{"compound": "W9NiSi6", "space_group": "C2", "system": "neutral Si-on-W antisite (15-fold site), 32-atom cell", "method": "PBEsol", "mean density of states in a window of roughly ±0.4 eV centred on EF [states/eV per atom]": 0.503}
{"compound": "C6Cr23", "space_group": "#225", "system": "tungsten-on-chromium substitution (12-fold site), site fraction 1/23", "method": "LDA (VWN)", "mean density of states in a window of roughly ±0.4 eV centred on EF [states/eV per atom]": 0.865}
{"compound": "Mo4ReS5Se5", "space_group": "#1", "method": "r2SCAN+D3(BJ)-ATM", "mean density of states in a window of roughly ±0.4 eV centred on EF [states/eV per atom]": 0.436, "spin polarisation of the electronic states near the Fermi level [%]": 7.91, "largest local spin magnetic moment μ_spin [μB]": 0.416}
{"compound": "HfZrTiNi4P4", "space_group": "Pm", "method": "LDA", "remark": "doubtful: the average over energy may be far from the value at the Fermi level itself, and can even change the other way", "mean density of states in a window of roughly ±0.4 eV centred on EF [states/eV per atom]": 0.400}
{"compound": "Al2Ni3PdZr2", "space_group": "#156", "method": "optPBE-vdW", "mean density of states in a window of roughly ±0.4 eV centred on EF [states/eV per atom]": 0.645}
{"compound": "CuMgNiSc", "space_group": "#216", "system": "hafnium-on-scandium substitution, site fraction 1/8", "method": "PBEsol", "mean density of states in a window of roughly ±0.4 eV centred on EF [states/eV per atom]": 0.654}
{"compound": "ScInTe2", "space_group": "R3m", "system": "neutral H interstitial, 28-atom cell", "method": "OFR2", "mean density of states in a window of roughly ±0.4 eV centred on EF [states/eV per atom]": 0.124}
{"compound": "AlIn2MgSr", "space_group": "#119", "system": "neutral aluminum vacancy defect, 25-atom simulation cell", "method": "r2SCAN", "mean density of states in a window of roughly ±0.4 eV centred on EF [states/eV per atom]": 0.371}